Calculated properties

| Crystal | Space group | Method | Magnetic moment per atom [μB/atom] |
|---|---|---|---|
| Ba₂SrI₆ | P6̄2m | r2SCAN+rVV10 | 0.00 |
| NaVF6 | P312 | r2SCAN | 0.00 |